When BaPd₆Ag₆ (Immm) is calculated with r2SCAN meta-GGA, the resistivity times mean free path along worst axis is 23.7 ×10⁻¹⁶ Ω m².
When Hf₃Zn₁₁ (Immm) is calculated with r2SCAN meta-GGA, the electrons per atom (filled shells, Hf 5d) is 3.8, the band centre from the Fermi level (filled shells, Hf 5d) is -2.10 eV, the electrons per atom (filled shells, Zn 3d) is 9.9 and the band centre from the Fermi level (filled shells, Zn 3d) is -7.60 eV.
We ran r2SCAN meta-GGA on AgCdF₄ (I4/mcm) and found that its nearest neighbours (Ag–F) is 2.10 Å and its nearest neighbours (Cd–F) is 2.33 Å.
We ran r2SCAN meta-GGA on argyrodite Ag₈SiSe₆ (Pmn2₁) and found that its hole mass (along b) is 1.2 m_e, its hole mass (along c) is 1.5 m_e and its hole mass (along a) is 2.2 m_e.
When MgMnCm₂O₆ (P2₁/c) is calculated with r2SCAN+U, the sizes of spin moments (with spin-orbit coupling, Mn) is 2.60 μB and the sizes of spin moments (with spin-orbit coupling, Cm) is 6.21 μB.
We ran r2SCAN meta-GGA on CaLaAuSi₃ (Fmmm) and found that its field gradient Vzz (Ca) is -1.06 ×10²¹ V/m², its field gradient's asymmetry (Ca) is 0.59, its quadrupole coupling size (Ca) is 1.05 MHz, its highest NQR line (Ca) is 0.216 MHz, its field gradient Vzz (La) is 3.05 ×10²¹ V/m² and its field gradient's asymmetry (La) is 0.71.
When La₆SnAs₂Te₃ (C2/m) is calculated with r2SCAN+rVV10, the electrons per atom (filled shells, La 5d) is 2.0, the electrons per atom (filled shells, La 4f) is 0.2, the band centre from the Fermi level (filled shells, La 4f) is -2.07 eV, the electrons per atom (filled shells, Sn 5s) is 1.3, the band centre from the Fermi level (filled shells, Sn 5s) is -6.84 eV and the electrons per atom (filled shells, Sn 5p) is 3.0.
We ran r2SCAN meta-GGA on ZnIn₅ (C2/m) and found that its formation energy is 0.1 eV per atom.